[DFT (r2SCAN)] indium zinc oxide (amorphous, 5 In per 1 Zn), O atom (bonded to 4 In; 2.63 Å from the defect) at interstitial H (charge -1; as H on metal; nearest metals In at 1.9 Å, In at 2.0 Å, In at 2.7 Å, In at 2.9 Å and In at 3.4 Å) (remark: not checked against measurements; a learned potential made the glass; usually not the lowest form at this charge; includes a lasting rearrangement of the glass; without the cell's charged background, about 0.2 eV higher per unit of positive charge; with the core hole its sign may differ): O 1s binding energy shift in the initial-state approximation, relative to the O mean in the pristine film = 0.58 eV, initial-state O 1s core-level shift (CLS) from the same atom's binding energy in the pristine structure = -0.06 eV
[DFT (r2SCAN)] amorphous phase of In-Ga-Zn-O with 3:1:1 cation stoichiometry, O atom (bonded to 3 In; 2.77 Å from the defect) at an O vacancy holding one H (charge +1; as H on metal; the missing O was bonded to 2 In, 1 Ga and 1 Zn; nearest metals Ga at 1.9 Å, In at 2.4 Å, In at 2.5 Å, Zn at 2.6 Å and In at 3.4 Å) (remark: not checked against measurements; a learned potential made the glass; without the cell's charged background, about 0.2 eV higher per unit of positive charge; with the core hole its sign may differ): O 1s binding energy shift in the initial-state approximation, relative to the O mean in the pristine film = -0.09 eV, initial-state O 1s core-level shift (CLS) from the same atom's binding energy in the pristine structure = 0.15 eV
[DFT (r2SCAN)] am-Ga2O3, O atom (bonded to 4 Ga; 2.63 Å from the defect) at interstitial H (charge -1; as H on metal; nearest metals Ga at 1.6 Å, Ga at 2.1 Å, Ga at 2.8 Å, Ga at 2.8 Å and Ga at 3.5 Å) (remark: not checked against measurements; a learned potential made the glass; usually not the lowest form at this charge; without the cell's charged background, about 0.2 eV higher per unit of positive charge; with the core hole its sign may differ): O 1s binding energy shift in the initial-state approximation, relative to the O mean in the pristine film = -0.17 eV, initial-state O 1s core-level shift (CLS) from the same atom's binding energy in the pristine structure = -0.20 eV
[DFT (r2SCAN)] amorphous phase of In-Ga-Zn-O with 2:1:1 cation stoichiometry, O atom (bonded to 2 In, 1 Ga and 1 Zn; 3.39 Å from the defect) at interstitial H (charge -1; as H on metal; nearest metals Zn at 1.6 Å, In at 1.8 Å, In at 3.2 Å, In at 3.4 Å and Ga at 3.5 Å) (remark: not checked against measurements; a learned potential made the glass; usually not the lowest form at this charge; includes a lasting rearrangement of the glass; without the cell's charged background, about 0.2 eV higher per unit of positive charge; with the core hole its sign may differ): O 1s binding energy shift in the initial-state approximation, relative to the O mean in the pristine film = -0.06 eV, initial-state O 1s core-level shift (CLS) from the same atom's binding energy in the pristine structure = -0.09 eV